Computed values

DFT (r2SCAN) predicts that LiGdSn2 in Cmcm has a maximum local moment m$_{max}$ of 7.17 Bohr magnetons, a μ_0M_s of 0.00 T, a magnitude of the spin polarization at the Fermi level of 0.00 % and a ferromagnetic stabilization energy relative to the lowest competing magnetic order of -15 meV per magnetic atom.
r²SCAN+U predicts that CuTaO$_3$F in P$\bar{1}$ has a maximum local moment m$_{max}$ of 0.75 Bohr magnetons, a μ_0M_s of 0.00 T and a ferromagnetic stabilization energy relative to the lowest competing magnetic order of -4 meV per magnetic atom.
r²SCAN+U predicts that Ni$_7$O$_8$ in Fm$\bar{3}$m has a maximum local moment m$_{max}$ of 1.66 Bohr magnetons, a μ_0M_s of 0.00 T and a ferromagnetic stabilization energy relative to the lowest competing magnetic order of -107 meV per magnetic atom.
hybrid DFT (HSE06) gives α-MnMoO4 in C2/m a maximum local moment m$_{max}$ of 4.20 Bohr magnetons, a μ_0M_s of 0.00 T and a ferromagnetic stabilization energy relative to the lowest competing magnetic order of -5 meV per magnetic atom.
DFT (r2SCAN) predicts that Ni$_3$Zn in I4/mmm has a maximum local moment m$_{max}$ of 0.73 Bohr magnetons, a μ_0M_s of 0.41 T, a magnitude of the spin polarization at the Fermi level of 61 % and a ferromagnetic stabilization energy relative to the lowest competing magnetic order of 34 meV per magnetic atom.
r²SCAN+rVV10 gives vanadium in Pm$\bar{3}$n (remark: the magnetic order is undecided) a maximum local moment m$_{max}$ of 0.47 Bohr magnetons, a μ_0M_s of 0.00 T, a magnitude of the spin polarization at the Fermi level of 0.00 % and a ferromagnetic stabilization energy relative to the lowest competing magnetic order of -3 meV per magnetic atom.
DFT (r2SCAN) predicts that Rh2Pt5 in C2/m has a maximum local moment m$_{max}$ of 1.04 Bohr magnetons, a μ_0M_s of 0.45 T, a magnitude of the spin polarization at the Fermi level of 4 % and a ferromagnetic stabilization energy relative to the lowest competing magnetic order of 32 meV per magnetic atom.
DFT (r2SCAN) gives Cs$_5$Bi$_2$ in Ibam a maximum local moment m$_{max}$ of 0.33 Bohr magnetons, a μ_0M_s of 0.03 T, a magnitude of the spin polarization at the Fermi level of 99 % and a ferromagnetic stabilization energy relative to the lowest competing magnetic order of 6 meV per magnetic atom.